[r²SCAN+rVV10//rev-vdW-DF2] Si(CH3)2(OC(CF3)(CHC(CF3)(O)))(ads) on Ru(0001) (remark: the same calculation in rev-vdW-DF2 missed its lab check): formation energy referenced to gas-phase CH4, SiH4, H2O, HF and H2 = 6.65 eV
[DD-PBE0] interstitial fluorine in amorphous indium gallium zinc oxide (In:Ga:Zn = 1:4:1), at a site where it rests at charge -1 as a fluoride ion, with F bonded to Ga at 2.07 Å, Ga at 2.24 Å, In at 2.35 Å, Fermi level at the conduction band minimum, against ½F2 (remark: a learned potential made the glass; not checked against measurements; one site in one model): energy required to form the defect in charge state -1 = -3.55 eV
[RPBE//rev-vdW-DF2] CHCHC on the Al/Sc-terminated (111) surface of Al3Sc (remark: the same calculation in rev-vdW-DF2 missed its lab check): formation energy referenced to gas-phase CH4 and H2 = 4.57 eV
[HSE06 (relaxed in HSE06)] F occupying the oxygen site in amorphous 2:1:3 In-Ga-Zn oxide, at an O site originally bonded to In at 2.10 Å, In at 2.10 Å, Zn at 2.17 Å, In at 2.26 Å, Fermi level at the conduction band minimum, against ½F2 and ½O2 (remark: a learned potential made the glass; not checked against measurements; one site in one model): energy required to form the defect in charge state +1 = -1.36 eV, energy required to form the defect in charge state -1 = 1.20 eV
[r²SCAN+rVV10//rev-vdW-DF2] CuO(hfac)(ads) on Cu(111), hfac: hexafluoroacetylacetonate (remark: the same calculation in rev-vdW-DF2 missed its lab check): ΔE_form, energy zero set by solid Cu and H2O, CH4, HF and H2 gases = 10.44 eV
[r²SCAN+rVV10//rev-vdW-DF2] Al(EtCp)Cl adsorbed on Al/Ir-terminated IrAl(110) (remark: the same calculation in rev-vdW-DF2 missed its lab check): formation energy relative to Al(s), CH4(g), HCl(g) and H2(g) = 2.99 eV
[RPBE//rev-vdW-DF2] CHCHCHCHC adsorbed on the Si-terminated TiSi(210) surface (b < c < a) (remark: the same calculation in rev-vdW-DF2 missed its lab check): formation energy referenced to gas-phase CH4 and H2 = 6.99 eV
[HISS] interstitial fluorine in amorphous indium gallium zinc oxide (In:Ga:Zn = 3:2:1), at a site where it rests at charge -1 as a fluoride ion, with F bonded to In at 2.05 Å, Zn at 2.12 Å, Fermi level at the conduction band minimum, against ½F2 (remark: a learned potential made the glass; not checked against measurements; one site in one model): energy required to form the defect in charge state -1 = -3.31 eV
[RPBE//rev-vdW-DF2] CH2C(CH2)OH adsorbed on Ir(111) (remark: the same calculation in rev-vdW-DF2 missed its lab check): ΔEf (vs. CH4(g), H2O(g), H2(g)) = 3.60 eV
[DD-PBE0] interstitial F in amorphous InGaZnO4 (cooled at 3 K/ps), at a site where it rests at charge -1 as a fluoride ion, with F bonded to In at 2.12 Å, In at 2.22 Å, Fermi level at the conduction band minimum, against ½F2 (remark: a learned potential made the glass; not checked against measurements; one site in one model): energy required to form the defect in charge state -1 = -3.54 eV
[r²SCAN] H-occupied O vacancy in amorphous Ga-Zn oxide with Ga:Zn = 2:1, mean over sites, Fermi level at the conduction band minimum, against ½O2 and ½H2 (remark: a learned potential made the glass; not checked against measurements): energy required to form the defect in charge state +1 = 3.77 eV
[rev-vdW-DF2] CH3CCH3/Al3Ti(110) (Al-terminated) (remark: this method missed its lab check): formation energy referenced to gas-phase CH4 and H2 = 2.35 eV
[HISS] +2 charge state of a peroxide created by self-trapping of holes in a-In-Ga-O (In-to-Ga ratio of 1 to 2), on atoms within a few Å of an O site at the top of the valence band, originally bonded to Ga at 1.81 Å, Ga at 1.86 Å, Fermi level at the conduction band minimum, against the perfect film (remark: a learned potential made the glass; not checked against measurements, and a related check on crystals missed; one site in one model): energy required to form the defect in charge state +2 = 4.55 eV
[HSE06] near-interface V_O at the 4H-SiC(0001)/Al2O3 interface, 5.3 Å into the amorphous Al2O3 from interface 2, the C face, (000-1), of 4H-SiC against Al2O3, at a site bonded to 3 Al, Fermi level at the VBM of 4H-SiC, against O2 molecules (remark: one site in one model; not converged with the cell's size; not checked against measurements): formation energy of the 0 charge state = 6.47 eV
[HSE06] C interstitial near SiO2 on polar-face 4H-SiC, 6.1 Å into the 4H-SiC from interface 2, the C face, (000-1), of 4H-SiC against SiO2, bonded to 1 C + 2 Si at charge +2, bonded to 4 Si at charge -2, Fermi level at the VBM of 4H-SiC, against graphite (remark: one site in one model; a lower state of another sort isn't counted; the defect moves or rebonds away from this site; not checked against measurements): formation energy of the -1 charge state = 9.00 eV
[r²SCAN+rVV10//rev-vdW-DF2] Mo(111) with adsorbed Mo(CO)4 (remark: the same calculation in rev-vdW-DF2 missed its lab check): formation energy relative to Mo(s), CH4(g), H2O(g) and H2(g) = 4.16 eV
[HISS] N on O's site in amorphous In-Ga-Zn oxide (In:Ga:Zn = 3:1:2), at an O site originally bonded to In at 2.10 Å, In at 2.18 Å, In at 2.21 Å, In at 2.27 Å, Fermi level at the conduction band minimum, against ½N2 and ½O2 (remark: a learned potential made the glass; not checked against measurements, and a related check on crystals missed; a single hole may be bound too weakly; one site in one model): energy required to form the defect in charge state 0 = 4.96 eV
[HISS] near-interface O vacancy in Al2O3/GaN(0001), 3.8 Å into the amorphous Al2O3 from interface 2, the N face, (000-1), of GaN against Al2O3, at a site bonded to 4 Al, Fermi level at the VBM of GaN, against O2 molecules (remark: one site in one model; not converged with the cell's size; a lower structure may be missing; not checked against measurements): formation energy of the +2 charge state = -0.72 eV
[DD-PBE0] interstitial O in amorphous In-Ga oxide (In:Ga = 3:1), at a site where it rests at charge 0 as a peroxide ion, with O bonded to Ga at 2.03 Å, Ga at 2.03 Å, In at 2.22 Å, and O bonded to In at 2.25 Å, In at 2.29 Å, Fermi level at the conduction band minimum, against ½O2 (remark: a learned potential made the glass; not checked against measurements, and a related check on crystals missed; a single hole may be bound too weakly; one site in one model): energy required to form the defect in charge state -1 = 0.44 eV
[optB88-vdW//rev-vdW-DF2] Rh(211) with adsorbed Rh(CO) (remark: the same calculation in rev-vdW-DF2 missed its lab check): formation energy relative to Rh(s), CH4(g), H2O(g) and H2(g) = 0.97 eV
[r²SCAN] interstitial H near the interfaces of the HfO2/SiO2 stack on Si(110), 2.7 Å into the amorphous SiO2 from interface 4, the lower (110) face of Si against SiO2, bonded to 1 O at charge +1, bonded to 1 H at charge -1, Fermi level at the VBM of Si, against H2 molecules (remark: one site in one model; its depth differs with its charge; not checked against measurements): formation energy of the +1 charge state = 0.61 eV
[optB88-vdW//rev-vdW-DF2] cyclo[C(CO)CCHCHCH] adsorbed on Pt(111) (remark: the same calculation in rev-vdW-DF2 missed its lab check): ΔEf (vs. H2O(g), CH4(g), H2(g)) = 7.09 eV
[HISS] substitutional N on the O site in amorphous In-Ga-O (In:Ga = 2:1), at an O site originally bonded to In at 2.08 Å, In at 2.14 Å, In at 2.15 Å, In at 2.40 Å, Fermi level at the conduction band minimum, against ½N2 and ½O2 (remark: a learned potential made the glass; not checked against measurements, and a related check on crystals missed; one site in one model): energy required to form the defect in charge state +1 = 6.73 eV, energy required to form the defect in charge state -1 = 3.92 eV
[optB88-vdW//rev-vdW-DF2] Rh(CH3C(O)CC(CH3)O)(acac) adsorbed on Al/Rh-terminated RhAl(110), acac: acetylacetonate (remark: the same calculation in rev-vdW-DF2 missed its lab check): formation energy relative to Rh(s), CH4(g), H2O(g) and H2(g) = 8.86 eV
[optB88-vdW//rev-vdW-DF2] CH2C(O)CHCC on (010)-oriented ScSi with a mixed Sc/Si terminating layer (crystal axes chosen so that c < a < b) (remark: the same calculation in rev-vdW-DF2 missed its lab check): ΔEf (vs. CH4(g), H2O(g), H2(g)) = 4.77 eV
[HSE06] interstitial F in amorphous In-Ga-Zn oxide (In:Ga:Zn = 3:1:1), at a site where it rests at charge -1 as a fluoride ion, with F bonded to In at 2.20 Å, In at 2.32 Å, In at 2.52 Å, Fermi level at the conduction band minimum, against ½F2 (remark: a learned potential made the glass; not checked against measurements; one site in one model): energy required to form the defect in charge state -1 = -2.72 eV
[optB88-vdW//rev-vdW-DF2] CCCHCCF on the Al-terminated (001) surface of θ-phase CuAl2 (remark: the same calculation in rev-vdW-DF2 missed its lab check): ΔEf (vs. CH4(g), HF(g), H2(g)) = 7.47 eV
[r²SCAN] H-occupied O vacancy in amorphous In-Zn oxide with In:Zn = 5:1, mean over sites, Fermi level at the conduction band minimum, against ½O2 and ½H2 (remark: a learned potential made the glass; not checked against measurements; some of its traps are shallow in r2SCAN, and may ionise in a larger cell): energy required to form the defect in charge state -1 = 5.04 eV
[HISS] interstitial O in amorphous Ga-Zn oxide (Ga:Zn = 5:1), at a site where it rests at charge 0 as a peroxide ion, with O bonded to Ga at 1.88 Å, Zn at 2.33 Å, and O bonded to Ga at 1.96 Å, Zn at 2.05 Å, Fermi level at the conduction band minimum, against ½O2 (remark: a learned potential made the glass; not checked against measurements, and a related check on crystals missed; one site in one model): energy required to form the defect in charge state 0 = 1.48 eV, energy required to form the defect in charge state -2 = -2.16 eV
[HISS] interstitial O2 molecule in amorphous In-Ga-Zn oxide (In:Ga:Zn = 1:3:6), at a site beside a void where it rests at charge 0 as a triplet O2 molecule, with O bonded to Zn at 2.32 Å, and O bonded to no metal, Fermi level at the conduction band minimum, against O2 gas (remark: a learned potential made the glass; not checked against measurements, and a related check on crystals missed; without dispersion; one site in one model; includes a lasting rearrangement of the glass): energy required to form the defect in charge state -2 = -1.83 eV
[HSE06] interstitial H near the interface of amorphous SiO2 on amorphous InGaZnO4, 6.0 Å into the amorphous InGaZnO4 from interface 2, bonded to 1 O at charge +1, bonded to 1 In + 1 Zn at charge -1, Fermi level at the VBM of amorphous InGaZnO4, against H2 molecules (remark: one site in one model; not checked against measurements): formation energy of the +1 charge state = -3.25 eV
[optB88-vdW//rev-vdW-DF2] Ti(CH3NCH2)(N(CH3)2)Cl2 adsorbed on Al-terminated γ-TiAl(110) (remark: the same calculation in rev-vdW-DF2 missed its lab check): ΔE_form, energy zero set by solid Ti and CH4, NH3, HCl and H2 gases = -2.06 eV